{"compound": "AlTe", "space_group": "Fmm2, orthorhombic", "method": "r2SCAN+rVV10", "in-plane m_e* [m_0]": 0.35, "electron density-of-states effective mass [m_0]": 0.57, "conduction-band effective DOS at 300 K [per cm³]": 1.1e+19, "gap to the next-higher conduction band [eV]": 0.68, "hole effective mass [m_0]": 0.44, "hole eff. mass (in-plane) [m_0]": 1.8}
{"compound": "CrRhCl6", "space_group": "C2", "method": "r2SCAN+U+rVV10", "in-plane m_e* [m_0]": 5.5, "electron density-of-states effective mass [m_0]": 5.8, "conduction-band effective DOS at 300 K [per cm³]": 3.5e+20, "energy of the next same-spin conduction band above the lowest conduction band [eV]": 0.03, "absolute energy difference between the majority- and minority-spin conduction band edges [eV]": 0.04, "hole effective mass [m_0]": 3.4}
{"compound": "CdCoCl4", "space_group": "C2/m", "method": "r2SCAN+U+rVV10", "in-plane m_e* [m_0]": 37, "electron density-of-states effective mass [m_0]": 22, "conduction-band effective DOS at 300 K [per cm³]": 2.6e+21, "energy of the next same-spin conduction band above the lowest conduction band [eV]": 0.62, "hole effective mass [m_0]": 2.4, "hole eff. mass (in-plane) [m_0]": 1.7}
{"compound": "Sn4TeS3", "space_group": "Pm, monoclinic", "method": "r2SCAN+rVV10", "in-plane m_e* [m_0]": 0.42, "electron density-of-states effective mass [m_0]": 0.79, "conduction-band effective DOS at 300 K [per cm³]": 1.8e+19, "gap to the next-higher conduction band [eV]": 0.13, "hole effective mass [m_0]": 0.46, "hole eff. mass (in-plane) [m_0]": 0.31}
{"compound": "ZrOF2", "space_group": "Pca2_1, orthorhombic", "method": "r2SCAN+rVV10", "in-plane m_e* [m_0]": 2.9, "electron density-of-states effective mass [m_0]": 11, "conduction-band effective DOS at 300 K [per cm³]": 8.8e+20, "gap to the next-higher conduction band [eV]": 0.00, "hole effective mass [m_0]": 2.7, "hole eff. mass (in-plane) [m_0]": 1.8}
{"compound": "PuP2O6F2", "space_group": "C2/m, monoclinic", "method": "r2SCAN+rVV10", "in-plane m_e* [m_0]": 11, "electron density-of-states effective mass [m_0]": 9.1, "conduction-band effective DOS at 300 K [per cm³]": 6.9e+20, "energy of the next same-spin conduction band above the lowest conduction band [eV]": 0.25, "absolute energy difference between the majority- and minority-spin conduction band edges [eV]": 0.97, "hole effective mass [m_0]": 2.2}
{"compound": "Zn(AsF6)2", "space_group": "P-1, triclinic", "method": "r2SCAN+rVV10", "in-plane m_e* [m_0]": 0.69, "electron density-of-states effective mass [m_0]": 0.76, "conduction-band effective DOS at 300 K [per cm³]": 1.7e+19, "gap to the next-higher conduction band [eV]": 1.30, "hole effective mass [m_0]": 8.5, "hole eff. mass (in-plane) [m_0]": 8.9}
{"compound": "CaNp2Cl8", "space_group": "C2/m", "method": "r2SCAN+rVV10", "in-plane m_e* [m_0]": 29, "electron density-of-states effective mass [m_0]": 20, "conduction-band effective DOS at 300 K [per cm³]": 2.2e+21, "energy of the next same-spin conduction band above the lowest conduction band [eV]": 0.00, "hole effective mass [m_0]": 10, "hole eff. mass (in-plane) [m_0]": 7.0}
{"compound": "LiGa(NH2)4", "space_group": "P2_1, monoclinic", "method": "r2SCAN+rVV10", "in-plane m_e* [m_0]": 0.45, "electron density-of-states effective mass [m_0]": 0.46, "conduction-band effective DOS at 300 K [per cm³]": 7.8e+18, "gap to the next-higher conduction band [eV]": 2.26, "hole effective mass [m_0]": 2.7, "hole eff. mass (in-plane) [m_0]": 2.4}
{"compound": "FeSn2O2Cl2", "space_group": "C2/m, monoclinic", "method": "r2SCAN+U+rVV10", "in-plane m_e* [m_0]": 0.35, "electron density-of-states effective mass [m_0]": 0.97, "conduction-band effective DOS at 300 K [per cm³]": 2.4e+19, "energy of the next same-spin conduction band above the lowest conduction band [eV]": 0.61, "hole effective mass [m_0]": 2.4, "hole eff. mass (in-plane) [m_0]": 2.7}
{"compound": "TaRhS4", "space_group": "Pmn2_1, orthorhombic", "method": "r2SCAN+rVV10", "in-plane m_e* [m_0]": 0.86, "electron density-of-states effective mass [m_0]": 2.6, "conduction-band effective DOS at 300 K [per cm³]": 1e+20, "gap to the next-higher conduction band [eV]": 0.00, "hole effective mass [m_0]": 2.2, "hole eff. mass (in-plane) [m_0]": 1.6}
{"compound": "AuAlS2", "space_group": "Pccm, orthorhombic", "method": "r2SCAN+rVV10", "in-plane m_e* [m_0]": 0.30, "electron density-of-states effective mass [m_0]": 0.44, "conduction-band effective DOS at 300 K [per cm³]": 7.2e+18, "gap to the next-higher conduction band [eV]": 0.25, "hole effective mass [m_0]": 0.33, "hole eff. mass (in-plane) [m_0]": 0.23}
{"compound": "C12H10Cl2Cu2N2", "space_group": "P21/c", "method": "r2SCAN+rVV10", "in-plane m_e* [m_0]": 7.8, "electron density-of-states effective mass [m_0]": 11, "conduction-band effective DOS at 300 K [per cm³]": 9.5e+20, "gap to the next-higher conduction band [eV]": 0.00, "hole effective mass [m_0]": 8.7, "hole eff. mass (in-plane) [m_0]": 5.9}
{"compound": "ZnIn2S4", "space_group": "P2/m", "method": "r2SCAN+rVV10", "in-plane m_e* [m_0]": 0.20, "electron density-of-states effective mass [m_0]": 0.20, "conduction-band effective DOS at 300 K [per cm³]": 2.3e+18, "gap to the next-higher conduction band [eV]": 0.27, "hole effective mass [m_0]": 0.91, "hole eff. mass (in-plane) [m_0]": 3.6}
{"compound": "V3OF11", "space_group": "P2_1, monoclinic", "method": "r2SCAN+U+rVV10", "in-plane m_e* [m_0]": 16, "electron density-of-states effective mass [m_0]": 15, "conduction-band effective DOS at 300 K [per cm³]": 1.4e+21, "energy of the next same-spin conduction band above the lowest conduction band [eV]": 0.00, "absolute energy difference between the majority- and minority-spin conduction band edges [eV]": 0.01, "hole effective mass [m_0]": 12}
{"compound": "C16H12Ag2N8", "space_group": "P-1, triclinic", "method": "r2SCAN+rVV10", "in-plane m_e* [m_0]": 6.7, "electron density-of-states effective mass [m_0]": 5.6, "conduction-band effective DOS at 300 K [per cm³]": 3.3e+20, "gap to the next-higher conduction band [eV]": 0.83, "hole effective mass [m_0]": 2.6, "hole eff. mass (in-plane) [m_0]": 2.3}